First-principles data

## monoclinic Ga4Au2Sr3 (C2/m, #12), (010)-oriented surface, 6.7 Å thick film
r2SCAN results
calculated band gap: 0.00 eV

## V2IrCo2 (P4/mbm)
PBEsol results
calculated band gap: 0.00 eV